DFT results

compound, symmetry, system, method, remark, magnetic moment [Bohr magnetons per atom]
Ru2Cu7Al3, I-4m2, +2% biaxial strain in the (001) plane, BEEF-vdW, -, 0.04
Sr2FeMoSe6, No. 225, -, r²SCAN+rVV10, -, 0.58
FeIr6Cu, No. 123, -1.2% axial strain in the [110] direction, LAK, -, 0.72
Ti2Co3Ni2Al3, No. 99, at a pressure of 2 GPa, r2SCAN meta-GGA, -, 0.30
Sr2MnNbO6, No. 225, starting from the Fm-3m structure, r2SCAN meta-GGA, -, 0.40
Cr2AgSe4, No. 227, tetrahedral magnetic structure, DFT (PBEsol), -, 0.00
Mn3GeSn2, P6/mmm, spins ferromagnetic, PBEsol+SOC, -, 1.14
Co2Pt3Ni3, No. 8, -, HSE06 hybrid DFT, -, 0.96
Sr3MnN3, Cmcm, -, DFT-LDA, -, 0.00
MnFe, No. 65, -1.2% equibiaxial strain in (010), HSE12s, "doubtful: the run may have ended in a false, metastable or unconverged electronic or spin state", 2.69
Gd3S2F4, No. 139, "+3% [001] uniaxial strain, lateral dimensions fixed", r2SCAN meta-GGA, -, 2.29
MnGeSe4, No. 12, -, DFT (PBEsol), -, 0.45